RuPt3 [Pm-3m]; DFT (r2SCAN); formation energy per atom: 0.07 eV atom⁻¹
omega-titanium, ε = +1% along [0001], all other strain components zero; HSE12s (remark: doubtful: the average over energy may be far from the value at the Fermi level itself, and can even change the other way); density of states N(E) averaged over approximately EF ± 0.2 eV: 0.503 states/eV per atom